Simulation summary

LDA+SOC gives La₃RhIn₄ intermetallic (Im-3m) (remark: doubtful: it includes the strain energy of another functional's geometry) an energy relative to the composition-weighted average of RhIn and LaIn in their Pm-3m forms of 316.5 meV atom⁻¹.